We ran PBE on PtGe2 (I4/mmm) and found that its energy of formation is 0.0 eV per atom.
When ordered LiGaS0.25Se1.75 (P3m1) is calculated with r2SCAN (remark: doubtful: it includes the strain energy of another functional's geometry), the energy of formation is -0.6 eV per atom.
When MgCd2Zn3Se6 (P31m) is calculated with LDA, the energy of formation is -0.7 eV per atom.
Experimentally, NaS2 (I-42d) has a formation enthalpy of -206 kJ/mol, or -0.7117 eV/atom (298 K). We ran PBE+D3(BJ) on NaS2 (P63/mmc) and found that its energy of formation is 0.1 eV per atom.
We ran LDA on Ti3Cr3C2N4 (P3m1) and found that its energy of formation is -1.1 eV per atom.
We ran PET-OMAD-S (machine-learned potential) on GaB2N2Sb (Cm) and found that its energy of formation is -0.4 eV per atom.
We ran PBE on Ho3Ni6Ga2 (Im-3m) and found that its energy of formation is -0.6 eV per atom.
We ran SevenNet-0 (machine-learned potential) on Mg5Cu2O7 (C2/m) and found that its energy of formation is -2.1 eV per atom.
We ran PBEsol on ZrSiC2 (P63mc) and found that its energy of formation is 0.0 eV per atom.
When ordered BaHg0.5Cd0.5O2 (P4/mmm) is calculated with PBEsol, the energy of formation is -1.6 eV per atom.
We ran PBE+U on La2MnIrO6 (P21/c) and found that its energy of formation is -2.7 eV per atom.
When MoTiN2 (R3m) is calculated with PET-OMAD-S (machine-learned potential), the energy of formation is -0.9 eV per atom.
We ran r2SCAN+rVV10 on Mg3ZnO4 (Pm-3m) and found that its energy of formation is -2.7 eV per atom.
When MgLa6In (P4/mmm) is calculated with PBEsol, the energy of formation is -0.2 eV per atom.
We ran MACE-MPA-0 (machine-learned potential) on Fe6CoNi (P4/mmm) and found that its energy of formation is 0.0 eV per atom.
We ran PBEsol on NaFeBr4 (P4/mmm) and found that its energy of formation is -0.7 eV per atom.
When In3PAsSb (P3m1) is calculated with PBEsol, the energy of formation is -0.1 eV per atom.
When Ge3Se2O4 (C2) is calculated with WC, the energy of formation is -0.9 eV per atom.
When WMoSe4 (P-6m2) is calculated with PBE (remark: doubtful: it includes the strain energy of another functional's geometry), the energy of formation is -0.6 eV per atom.
When CaSnTi2O6 (Pmm2) is calculated with PBE, the energy of formation is -2.7 eV per atom.
When CdSnS2 (P4/nmm) is calculated with SevenNet-0 (machine-learned potential) (remark: doubtful: it includes the strain energy of another functional's geometry), the energy of formation is -0.3 eV per atom.
We ran PBE on ScFe2Si3 (I4/mmm) and found that its energy of formation is -0.5 eV per atom.
We ran PET-OMat-S (machine-learned potential) on ordered Si0.5Ge0.5 (Cm) and found that its energy of formation is 0.0 eV per atom.
When TiTaO4 (Pmn21) is calculated with vdW-DF, the energy of formation is -3.1 eV per atom.